Simulation summary

crystal & symmetry & system & method & remark & result \\
\hline
wurtzite ZnO & P63mc & interstitial H, charge +1 & DFT-PBEsol & its small supercell probably lowers the symmetry & nearest-neighbor H–O distance 0.98 Å; nearest-neighbor H–Zn distance 2.05 Å; distance from H to each of its 2nd to 4th closest Zn neighbours 2.47 Å \\
wurtzite beryllium monoxide & P6$_{3}$mc & H$_{i}$ defect, q = +1 & DFT-HSE06 & its small supercell probably lowers the symmetry & nearest-neighbor H–O distance 0.96 Å; nearest-neighbor H–Be distance 1.77 Å; distance from H to each of its 2nd to 3rd closest Be neighbors 2.11 Å; distance between H and its 4th closest Be neighbour 2.13 Å; distance from H to each of its 2nd to 3rd closest O neighbors 2.13 Å; distance between H and its 4th closest O neighbour 2.16 Å \\
α-aluminum(III) oxide & - & H$_{i}$ defect, q = +1 & DFT-HSE06 & - & nearest-neighbor H–O distance 1.00 Å; H–O stretching force constant for the nearest O atom 35.1 eV/Å²; H–O distance to the 2nd nearest O atom 1.71 Å; H–O stretching force constant for the 2nd nearest O atom -2.0 eV/Å²; nearest-neighbor H–Al distance 2.03 Å; H–Al stretching force constant for the nearest Al atom 3.8 eV/Å² \\
monoclinic HfO2 & P21/c & H on O's site, threefold O site, charge -1, H relaxed off the site & DFT-r2SCAN & - & interatomic distance between H and the 4th nearest of the oxygen atoms neighboring it or its starting position 2.62 Å; k$_{stretch}$(H–O) for the 4th closest O to H among those adjacent to it or to its initial site 0.7 eV/Å² \\